crystal	space group	system	functional	result
MnIrGe₂	C2/m	193Ir Mössbauer spectroscopy	r2SCAN meta-GGA	isomer shift against Ir metal (Ir) -0.46 mm/s
Zn₇Ga₃	P-1	-	r2SCAN meta-GGA	colour CIELAB (L*) 90; colour CIELAB (a*) -1; colour CIELAB (b*) -2; colour CIELAB (C*) 2
Ra₂ZnP₂	Ibam	-	r2SCAN+rVV10	distance to the next valence band 0.14 eV
Mg2CrTiN4	P2/m	-	r2SCAN meta-GGA	mean Bader basin volume (Mg) 4.5 Å³; mean Bader basin volume (Cr) 7.5 Å³; mean Bader basin volume (Ti) 7.1 Å³; mean Bader basin volume (N) 13.0 Å³
TcSbO₂F₈	P2₁/c	-	r2SCAN+rVV10	mean Bader charge (Tc) 2.82 e; mean Bader charge (Sb) 3.40 e; mean Bader charge (O) -0.51 e; mean Bader charge (F) -0.65 e
CrAlB	Cmcm	-	r2SCAN meta-GGA	plasma frequency 1.93 eV; rms Fermi velocity 2.25 ×10⁵ m/s; resistivity times mean free path 33.2 ×10⁻¹⁶ Ω m²; lowest plasma frequency 1.17 eV; highest plasma frequency 2.51 eV; resistivity times mean free path along best axis 19.2 ×10⁻¹⁶ Ω m²
RaCr(PO₄)₂	C2/m	-	r2SCAN+U	volume 13.7 Å³ per atom
Zr4IrCu	Cmmm	-	r2SCAN meta-GGA	bulk modulus 137 GPa
ScPtGe	Pnma	-	r2SCAN meta-GGA	theoretical band gap 0.00 eV
Rh₂NbGa	I4/mmm	-	r2SCAN meta-GGA	shear modulus 77.0 GPa; Young's modulus 208 GPa; Poisson ratio 0.35; density 10.4 g/cm³; hydrostatic bulk modulus 231 GPa; universal anisotropy index 1.4
C₇H₂₄NNaO₅S₂	P-1	-	r2SCAN+rVV10	volume 9.0 Å³ per atom
Sb₃AsS₆	Cmc2₁	-	r2SCAN+rVV10 shifted to the HSE06 gap	theoretical onset above band gap 0.13 eV; onset of direct absorption at 10 per μm 2.56 eV; direct absorption at 589 nm 0.00 per μm; efficiency of an ideal solar cell 0.5 μm thick by direct absorption 16.6 %
trirutile cobalt(II) tantalate	-	-	r2SCAN+U	electron density of states mass 4.8 m_e; effective density of conduction states at 300 K 2.6e+20 per cm³; distance to the next conduction band of its spin 0.00 eV; hole mass 5.7 m_e; hole density of states mass 6.8 m_e; effective density of valence states at 300 K 4.5e+20 per cm³
MnCrTeO6	C2/c	-	r2SCAN+U	energy above hull 78 meV/atom; density 5.69 g/cm³; formation energy with spin-orbit coupling -1.699 eV/atom
Ba₂AgO₂F₂	I4/mmm	-	r2SCAN meta-GGA	field gradient Vzz (O) 16.7 ×10²¹ V/m²; field gradient's asymmetry (O) 0.16; quadrupole coupling size (O) 10.3 MHz; highest NQR line (O) 3.09 MHz; field gradient Vzz (F) 0.70 ×10²¹ V/m²; field gradient's asymmetry (F) 0.00
ZnMnTiS₄	Imma	-	r2SCAN meta-GGA	elastic constant (C11) 134 GPa; elastic constant (C12) 45.9 GPa; elastic constant (C13) 56.5 GPa; elastic constant (C22) 129 GPa; elastic constant (C23) 70.6 GPa; elastic constant (C33) 109 GPa